Computed values

CuAu-ordered Ga2AsP in P-4m2 / DFT-LDA / energy of mixing from GaAs and GaP in the F-43m structure 8.209 meV/atom
Ga4AsP3 in P-43m / DFT-LDA / energy of mixing from GaAs and GaP in the F-43m structure 6.322 meV/atom